Simulation summary

amorphous Si3N4 with 4.3 NH2 and 4.3 NH per 100 Å² of surface, reaction N-H* + MoO2Cl2 → N-MoO2Cl* + HCl at a full inhibitor layer of hexafluoroacetylacetone (enol) (bound by Hhfac + NH2* → C5HO2F6* + NH3; 1.7 per nm²), less one molecule per cell,, 10 Pa gas pressure, 1.16 nm² cell | transition-state theory on HSE06-D3(BJ)//r²SCAN+rVV10 (remark: not checked against measurements; from a constrained structure, not a true saddle; its edge-sharing tetrahedra may be unusually reactive; one patch of a glass that a learned potential made; the slab has a lower form; with estimated vibrations) | Arrhenius E_a of the reaction from the adsorbed state at 400 °C: 1.03 eV | decadic logarithm of the rate coefficient in s⁻¹ for reaction out of the adsorbed state at 400 °C: 5.5 | log10 of the reactive sticking coefficient at 400 °C: -2.6
bare Mo(110), reaction Hf(NMe2)4 → C8H23HfN4* + H* (by C-H scission; Hf(NMe2)4 = tetrakis(dimethylamido)hafnium) at a full inhibitor layer of butanal (bound by butanal → C4H7O* + ½ H2; 5.9 per nm²), 1.54 nm² cell, gas at 10 Pa | transition-state theory on r²SCAN+rVV10 (remark: not checked against measurements; a higher saddle may lie on the way; with estimated vibrations) | Arrhenius E_a of the reaction from the adsorbed state at 250 °C: 2.80 eV | log10 of the pre-exponential factor for the reaction from the adsorbed state in s⁻¹ at 250 °C: 9.1 | decadic logarithm of the rate coefficient in s⁻¹ for reaction out of the adsorbed state at 250 °C: -17.8 | log10 of the reactive sticking coefficient at 250 °C: -32.2
dehydrated amorphous SiO2 with 1.4 free OH groups per nm² and strained, exposed Si atoms, reaction SnCl4 → SnCl3* + Cl* (opening one of the surface's Si-O bonds), 10 Pa gas pressure, 1.45 nm² cell | transition-state theory on ωB97M-V//r²SCAN+rVV10 (remark: r2SCAN+rVV10 missed its lab check on sticking probabilities; an unconfirmed saddle; one patch of a glass that a learned potential made; the slab has a lower form; with estimated vibrations) | Arrhenius E_a of the reaction from the adsorbed state at 250 °C: 0.65 eV | decadic logarithm of the rate coefficient in s⁻¹ for reaction out of the adsorbed state at 250 °C: 6.9 | log10 of the reverse rate constant in s⁻¹ at 250 °C: -8.3 | log10 of the reactive sticking coefficient at 250 °C: -2.4
bare Ru(0001), reaction Ru(tmm)(CO)3 → C7H5O3Ru* + H* (by C-H scission; Ru(tmm)(CO)3 = tricarbonyl(trimethylenemethane)ruthenium) at a full inhibitor layer of 1-hexyne (bound by BuCCH → C6H9* + ½ H2; 6.3 per nm²), less one molecule per cell,, 1.57 nm² cell, gas at 10 Pa | transition-state theory on r²SCAN+rVV10 (remark: not checked against measurements; with estimated vibrations) | Arrhenius E_a of the reaction from the adsorbed state at 250 °C: 2.28 eV | log10 of the pre-exponential factor for the reaction from the adsorbed state in s⁻¹ at 250 °C: 12.5 | decadic logarithm of the rate coefficient in s⁻¹ for reaction out of the adsorbed state at 250 °C: -9.5 | log10 of the reverse rate constant in s⁻¹ at 250 °C: 10.2 | log10 of the reactive sticking coefficient at 250 °C: -23.9